Q: What does r²SCAN give for Li<sub>6</sub>HfTi<sub>2</sub>N<sub>6</sub> in P-3?
A: The largest principal effective mass of holes is 6.13 m0, the vertical energy spacing from the valence band edge to the next band below is 0.00 eV, the smallest splitting between the lowest and next conduction bands near the conduction band minimum is 0.28 eV and the smallest separation ΔE<sub>min</sub> to the next band for near-edge hole states is 0.00 eV.

Task: estimate the r²SCAN result for CdAsP in I2<sub>1</sub>2<sub>1</sub>2<sub>1</sub>.
Answer: electron effective mass for density of states calculations 0.38 m0, electron effective mass in the lightest direction 0.12 m0, electron effective mass in the heaviest direction 0.96 m0, interband spacing to the next-higher band at the electron band edge 2.26 eV, hole density-of-states effective mass 1.04 m0 and effective hole mass m<sub>h</sub>* along the direction of smallest mass 0.38 m0

Q: What does r²SCAN give for Ba3NTl in Pnma?
A: The volume is 34.9 Å^3/atom.

Task: estimate the r²SCAN result for RbAg<sub>3</sub>Nb<sub>4</sub>O<sub>12</sub> in C2/m.
Answer: theoretical density 5.39 g/cm³, energy above the lowest-energy combination of other phases 12 meV/atom and E<sub>coh</sub> per atom 5.70 eV per atom

Q: What does r²SCAN, harmonic give for KCu<sub>3</sub>S<sub>2</sub> in P-3m1 (element: K)?
A: The min. optical phonon freq. at Γ (DFT-r2SCAN, neg. if imag.) is 70 cm^-1, the largest vibrational wavenumber at the Brillouin-zone centre (r2SCAN, LO shift omitted) is 432 cm^-1, the lowest wavenumber of the cell-doubling phonons calculated with r2SCAN (negative if imaginary) is 37 cm^-1, the largest imaginary phonon frequency (r2SCAN, given as negative, 0 if none) is 0 cm^-1, the highest r2SCAN phonon frequency is 440 cm^-1 and the average phonon frequency ⟨ω⟩ calculated with r2SCAN is 173 cm^-1.

Q: What does PBEsol, Reuss's bound at 300 K give for SrRu<sub>2</sub>P<sub>2</sub> in I4/mmm?
A: The Reuss-averaged bulk modulus at 300 K (PBEsol) is 75 GPa.

Q: What does r²SCAN give for Li2SrSb2 in I4/mmm?
A: The theoretical density is 4.48 g/cm³, the energy above the lowest-energy combination of other phases is 13 meV/atom, the E<sub>coh</sub> per atom is 2.89 eV per atom and the electronic density of states at the Fermi level N(E<sub>F</sub>) is 0.10 per eV per atom.

Q: What does HSE06+D3 give for Zn<sub>2</sub>P<sub>2</sub>Se<sub>6</sub> (zinc phosphorus triselenide) in P-31c?
A: The total magnetic moment per atom is 0.00 μ_B/atom.

Task: estimate the GGA-PBEsol result for C15 YRh<sub>2</sub>.
Answer: resistivity ρ at 300 K 24.6 micro-ohm cm

Task: estimate the r²SCAN, Reuss's bound at 300 K result for BaTb<sub>2</sub>CoO<sub>5</sub> in Immm.
Answer: bulk modulus (Reuss bound) at 300 K calculated with r²SCAN 137.3 GPa

Q: What does LDA against the same mixture give for BaCu<sub>2</sub>Sn<sub>2</sub> in C2/m (compare: mixture)?
A: The E(compound) − E(competing-phase mixture) in DFT-LDA is 10 meV/atom.

Task: estimate the r²SCAN result for LiBiOI<sub>2</sub> in P4/nmm.
Answer: largest principal effective mass of holes 5.47 m0, vertical energy spacing from the valence band edge to the next band below 0.26 eV, smallest splitting between the lowest and next conduction bands near the conduction band minimum 0.86 eV, smallest separation ΔE<sub>min</sub> to the next band for near-edge hole states 0.00 eV and average in-plane electron effective mass (r2SCAN) 0.21 m0

Q: What does r²SCAN give for Li2BeC in P3m1?
A: The ΔH<sub>f</sub> is 0.16 eV per atom.

In experiments on KN3 (I4/mcm), the size of the birefringence is 0.14 (at 589 nm, approximate value).
Task: estimate the r²SCAN with independent particles and HSE06's gap, at long wavelengths result for KN3 in C2/m (gap: HSE06, wavelength: 589, thickness: 500).
Answer: zero-frequency IPA refractive index n(0) 1.72 and IPA birefringence Δn(0) in the static limit 0.761

Task: estimate the r²SCAN result for Lu2CoGa8 in P4/mmm.
Answer: total magnetic moment per atom 0.00 μ_B/atom

Q: What does r²SCAN+rVV10 give for LiBePdBr<sub>5</sub> in C2/m?
A: The total magnetic moment per atom is 0.00 μ_B/atom.